| crystal | case | functional | remark | result |
|---|---|---|---|---|
| NH₂-functionalized (101) face of α-cristobalite SiO₂ (4.9 groups/nm²) | band of the antisymmetric N-H stretch of weakly hydrogen-bonded NH2 bonded to Si (3 modes per cell) at the reacting site before the step N-H* + Hf(NEtMe)4 → N-Hf(NEtMe)3* + HNEtMe, A_cell = 1.6 nm² | DFT-PBEsol | not checked against measurements; one of several forms of this termination; rough, from few k-points | absolute IR intensity A per cell (E ∥ surface, both directions summed) 110 km/mol |
| otherwise hydrogen-terminated Si(110) surface | band of the umbrella of SiH3 bonded to Ge (2 modes per cell) at the reacting site after the step Si2H6(g) → SiH3* + SiH3* (at two bonded surface atoms (bare Ge and bare Ge)), A_cell = 1.3 nm² | rev-vdW-DF2 | not checked against measurements; the product may have lower forms | per-cell infrared absorption intensity for light polarized normal to the surface 170 km/mol |
| clean β-Si₃N₄(0001) slab | band of the rock of CH3 bonded to C (mixed with the C-C stretch of CH3 bonded to C; the 3rd highest in wavenumber of 4 such; 5 modes per cell) at the reacting site after the step Hf(NEtMe)4 → Hf(NEtMe)3* + NEtMe*, A_cell = 1.5 nm² | r2SCAN+rVV10 | not checked against measurements; the product may have lower forms | per-cell infrared absorption intensity for light polarized normal to the surface 18 km/mol |
| hydroxylated α-Al₂O₃(0001) surface with 15.3 bridging OH groups per nm² | band of the bend of OH bonded to two Al (the lower in wavenumber of 2 such; one mode per cell) at the reacting site before the step O-H* + SiH3(NSi2H6) → O-SiH3* + disilazane, A_cell = 1.4 nm² | DFT-PBEsol | not checked against measurements; less sure, as it couples to atoms that were held; rough, from few k-points | absolute IR intensity A per cell (E ∥ surface, both directions summed) 440 km/mol |